Simulation summary

formula & system & theory & remark & initial-state In 1s core-level binding energy shift relative to the In average in the defect-free film [eV] & initial-state In 1s core-level binding energy shift relative to the same atom in the defect-free structure [eV] \\
\hline
In-Ga-Zn oxide (amorphous, 2:1:2 metal atomic ratio) & In atom (bonded to 6 O; 2.74 Å from the defect) at interstitial H (charge +1; as a hydroxyl; nearest metals Ga at 2.5 Å, Ga at 2.5 Å, Zn at 2.6 Å, In at 2.7 Å and In at 2.7 Å) & r²SCAN & not checked against measurements; a learned potential made the glass; includes a lasting rearrangement of the glass; without the cell's charged background, about 0.2 eV higher per unit of positive charge; with the core hole its sign may differ & 0.18 & 0.18 \\
amorphous In-Ga-Zn oxide (In:Ga:Zn = 1:2:1) & In atom (with a share of the trapped electrons; neighbours O at 2.13, 2.16, 2.16 and 2.58 Å; nearest metal Zn at 2.59 Å; 2.55 Å from the defect) at an O vacancy holding one H (charge -1; as H on metal; the missing O was bonded to 1 In, 1 Ga and 1 Zn; nearest metals Ga at 1.8 Å, Zn at 2.1 Å, In at 2.6 Å, Zn at 3.0 Å and Ga at 3.2 Å) & r²SCAN & not checked against measurements; a learned potential made the glass; it may ionize in a larger cell; metals trap two of the electrons, and in HSE06 such forms are almost never as stable as charge +1; without the cell's charged background, about 0.2 eV higher per unit of positive charge; with the core hole its sign may differ & -0.20 & -0.41 \\
amorphous In-Zn oxide (In:Zn = 2:1) & In atom (bonded to 5 O; 2.00 Å from the defect) at an O vacancy (charge +2; the missing O was bonded to 3 In; nearest metals In at 2.0 Å, In at 2.0 Å, In at 2.2 Å, In at 3.4 Å and In at 3.4 Å) & r²SCAN & not checked against measurements; a learned potential made the glass; without the cell's charged background, about 0.2 eV higher per unit of positive charge; with the core hole its sign may differ & 0.33 & 0.21 \\
amorphous In-Zn oxide (In:Zn = 1:5) & In atom (bonded to 6 O; 3.59 Å from the defect) at an O vacancy holding two H (charge +2; as one H on metal and a hydroxyl; the missing O was bonded to 4 Zn; nearest metals Zn at 1.7 Å, Zn at 2.0 Å, Zn at 2.2 Å, Zn at 2.6 Å and In at 3.1 Å) & r²SCAN & not checked against measurements; a learned potential made the glass; includes a lasting rearrangement of the glass; without the cell's charged background, about 0.2 eV higher per unit of positive charge; with the core hole its sign may differ & -0.39 & -0.11 \\